First-principles data

intermediate IM2 in the attack of H<sub>3</sub>PO<sub>4</sub> on Sn(OH)<sub>3</sub>-OSn(OH)<sub>3</sub> (a molecular model of SnO<sub>2</sub>) leading to Sn–O cleavage in water, 1 further explicit water, etchant at 1 mol/L, a path on which the metal first binds the new group; at this point: with the bond whole and a new group other than water on the metal
functional: ωB97M-V/SMD//B3LYP-D4
Wiberg bond order (WBO) of the tin–oxygen bond to the leaving group: 0.36
charge of the central Sn in Knizia's intrinsic atomic orbital scheme: 2.02 e
IAO charge q(O) of the leaving atom: -0.84 e